First-principles data

LaLu3O6 (Cm) by HSE06 -> mean distance from Lu to its 7 nearest neighbours 2.388 Å, mean distance from La to its 7 nearest neighbours 2.493 Å